First-principles data

Formula & Space group & Case & Functional & Remark & Result \\
\hline
layered hexagonal (held flat) ZnO with Ga on 12.5% of the cation sites and compensating vacancies on 6.25% of the cation sites & - & stress-free, one quasi-random Zn39Ga6O48 cell & r2SCAN meta-GGA & - & lattice constant a 3.404 Å; lattice constant c 4.455 Å \\
amorphous 2:1:2 indium-gallium-zinc oxide & - & O atom (bonded to 1 In, 1 Ga and 1 Zn; 2.86 Å from the defect) at interstitial H (charge -1; as H on metal; nearest metals Zn at 1.6 Å, In at 1.9 Å, Ga at 3.4 Å, Zn at 3.5 Å and Zn at 3.5 Å) & HSE06 on r2SCAN geometries & such values missed their lab check; a learned potential made the glass; usually not the lowest form at this charge & quadrupole coupling C_Q of ¹⁷O 4.68 MHz \\
α-quartz SiO$_2$ & P3$_2$21 & vacancy-Zr pair (VSi–ZrSi), total magnetic moment 1 μB for q = -1 and 0 μB for q = -2 & DD-r2SCAN & the same atoms are lower as another defect; it has rearranged away from the named sites; such barriers missed their lab check, and real ones can be far lower & classical capture barrier from the configuration-coordinate curves (electron capture at charge -1) 1.00 eV; Marcus capture barrier (electron capture at charge -1) 0.97 eV \\
aqueous cleavage of the Si-O bond of Si(OH)3-OC2H5 (a cluster model of deposited SiO2) by water & - & associative reaction in pure water with 3 more waters included explicitly & LC-ωPBE-D3(BJ)/SMD//B3LYP-D4 & this method missed its lab check; in ωB97M-V/SMD it lies below a neighboring minimum, so is no barrier from that side & Gibbs energy of the second transition state relative to the separated reactants (2 H transfers, 25 °C) 87.9 kJ/mol; Gibbs energy of the third transition state relative to the separated reactants (2 H transfers, 25 °C) 88.8 kJ/mol; Gibbs energy of the fourth transition state relative to the separated reactants (Si-O breaks, 25 °C) 58.8 kJ/mol \\
TiC & Fm-3m & Na at an interstitial site (Na$_\text{i}$) & r2SCAN meta-GGA & not checked against measurements; it pushes an atom of C off its site & solution energy (against bulk Na) 7.32 eV \\
V_O–2H complex near the a-SiO$_2$/β-Ga$_2$O$_3$(-201) interface & - & 1.0 Å into β-Ga$_2$O$_3$ from interface 1 & HSE06 hybrid DFT & one site in one model; the passivant doesn't stay bonded at the defect; a nearby site is lower; a lower state of another sort isn't counted; includes a wider rearrangement of the stack; its depth differs with its charge; not checked against measurements & binding energy (positive if bound) relative to 2 free H atoms (Fermi level at the VBM of β-Ga2O3) 11.01 eV \\
NbB2 & P6/mmm & Mn migration by the vacancy mechanism, on Nb's site, paired with a vacancy of Nb & optB86b-vdW on r2SCAN geometries & the same calculation in r2SCAN missed its lab check; an upper bound & activation energy of diffusion at a fixed vacancy concentration 5.08 eV \\
gold interstitial in amorphous Ni$_{55}$W$_{45}$ & - & starting positions at the largest voids, after relaxation, mean over sites & r2SCAN meta-GGA & this method missed its lab check; a learned potential made the glass; other atoms move most in some hops; single hops understate the barrier to diffusion & barrier of the easiest single hop 2.13 eV \\
homogeneous gas reaction in which BCl(CH$_2$CH$_3$)$_2$ and Zn(C$_2$H$_5$)$_2$ swap ligands to yield B(CH$_2$CH$_3$)$_3$ and Zn(C$_2$H$_5$)Cl & - & - & r2SCAN-D4//ωB97X-D3(BJ) & not checked against measurements & reaction enthalpy at 298 K -71.6 kJ/mol \\
zinc blende SiC & - & Cr at an interstitial site (Cr$_\text{i}$), charge state +1, 5 unpaired electrons, free-carrier scattering neglected, defect concentration 1 × 10²⁰ cm⁻³, T = 300 K, RTA & PBEsol (partly with r2SCAN force constants) + T-matrix and Boltzmann transport & the same calculation in r2SCAN missed its lab check on dopants that give free carriers; the defect's scattering is probably a little low; leaves out scattering by the defect's spin or reorientation; may not be converged in the phonon mesh & phonon frequency (below which 50% of the heat is carried) 2.6 THz; phonon mean free path (below which 50% of the heat is carried) 1400 nm \\
amorphous oxide of In and Zn in the atomic ratio 1:5 & - & Zn atom (bonded to 3 O at 1.89 to 1.93 Å), defect-free, melt-quenched sample 6 & HSE06 on r2SCAN geometries & such values missed their lab check; a learned potential made the glass & quadrupole coupling C_Q of ⁶⁷Zn 51.5 MHz \\
gas-phase reaction CH3CH2N(CH3)CH3 → HN(CH3)2 + C2H4 & - & - & transition-state theory on CCSD(T)//PBE0-D3(BJ) with Lindemann falloff & the same calculation in ωB97M-V missed its lab check on main-group rates & log10 of the rate constant in s⁻¹ (300 °C, in 100 Pa of N2) -11.6 \\
hydroxyl-covered (0001) face of alpha-Al$_2$O$_3$ bearing 15.3 bridged OH groups per square nanometre & - & O atom (in a molecule with no bond to the surface; bonded to C and Si; one of 3 alike) of intact adsorbed (3-aminopropyl)triethoxysilane, coverage 0.73 × 10¹⁴ cm⁻² & HSE06 ΔSCF on r2SCAN+rVV10 geometries & its lab check passed, but had no case like this & core-level O 1s binding energy (from the vacuum level of the adsorbate-free surface, calibrated to one measured line) 537.17 eV; core-level O 1s binding-energy shift (relative to the substrate's own line) 3.01 eV \\
clean TiO$_2$(110) surface of rutile & - & reaction H2O → OH* + H* (dissociative adsorption), in-plane supercell area 1.15 nm² & transition-state theory on HSE06-D3(BJ)//r2SCAN+rVV10 & r2SCAN+rVV10 missed its lab check on barriers; sensitive to the slab's thickness & log10 of the rate constant of crossing the barrier in s⁻¹ (from the adsorbed state, 100 °C) 11.1; log10 of the rate constant of crossing the barrier in s⁻¹ (from the adsorbed state, 200 °C) 11.4; log10 of the rate constant of crossing the barrier in s⁻¹ (from the adsorbed state, 300 °C) 11.6; log10 of the rate constant of crossing the barrier in s⁻¹ (from the adsorbed state, 400 °C) 11.7 \\
decomposition of CH$_2$CHCH$_2$* to CH$_2$CCH$_2$* + H* over silicon-terminated NiSi$_2$(111) with preadsorbed nickel (15.6 atoms/nm²) & - & slab cell with a surface area of 1.15 nm² & harmonic transition-state theory on optB88-vdW//rev-vdW-DF2 & the same calculation in rev-vdW-DF2 missed its lab check on clean surfaces' barriers & log10 of the forward rate constant in s⁻¹ (200 °C) 1.8; log10 of the forward rate constant in s⁻¹ (300 °C) 3.7; log10 of the forward rate constant in s⁻¹ (400 °C) 5.1; log10 of the backward rate constant in s⁻¹ (300 °C, per site at unit coverages) 11.1 \\
ZrSiO4 & I41/amd & N on O's site, charge +3, spin 1, about C1 symmetry, nucleus: Zr with 8 O at 2.02 to 2.71 Å, 3.68 Å from the atom with the most spin & HSE06 hybrid DFT & this charge is never the stable one; a lower, rearranged state exists; the isotropic part lacks core polarization & axial ⁹¹Zr hyperfine coupling b (A∥ = a + 2b) -0.58 MHz \\